DFT results

## K2SnZrSe4 [P2/m]
SOGGA11-X results
remark: doubtful
calculated widest gap near the Fermi level: 2.002 eV
calculated gap between filled and empty levels: 2.002 eV

## NaBaGaF₆ [P312, no. 149], neutral Cu interstitial defect, cell size N_atoms = 27
HSE06 results
calculated widest gap near the Fermi level: 2.400 eV
calculated gap between filled and empty levels: 2.400 eV
net spin moment of the cell: 1 μB
largest spin moment on one atom: 0.511 μB